When InGeTe2 (R-3m) is calculated with DFT (r2SCAN), the density of states N(E) averaged over approximately EF ± 0.2 eV is 0.387 states/eV per atom and the mean Fermi speed is 7.644 10⁵ m/s.